With r2SCAN+D3(BJ), we obtain for chlorine incorporated on the sulfur sublattice (Cl$_\text{S}$) (site 7 of 8) in NbW$_{3}$S$_{8}$ (Pm, no. 6) (1 in every 32 substituted) a DOS within ~0.4 eV of E$_{F}$ of 0.215 states/eV per atom.

Calculations on a (100)-oriented LaMnTiGe$_{2}$ surface (I$\bar{4}$m2, no. 119) (4.1 Å slab) with MACE-MPA-0 (machine-learned potential) yield a surface energy per unit area of 1.37 J m⁻².